compound & system & method & remark & log10 of the reaction rate per free site (s⁻¹) from the gas phase at 1 Torr and 100 °C & log10 of the reaction rate per free site (s⁻¹) from the gas phase at 1 Torr and 200 °C & log10 of the reaction rate per free site (s⁻¹) from the gas phase at 1 Torr and 300 °C & log10 of the reaction rate per free site (s⁻¹) from the gas phase at 1 Torr and 400 °C \\
\hline
amorphous SiO2 with 4.1 OH per nm² & reaction O-H* + Si3H8 → O-SiH2(SiH3)* + SiH4 (first ligand exchange), 1.45 nm² cell & transition-state theory on RPBE//r2SCAN+rVV10 & r2SCAN+rVV10 missed its lab check on barriers; one patch of a glass that a learned potential made & -28.9 & -22.9 & -18.9 & -16.1 \\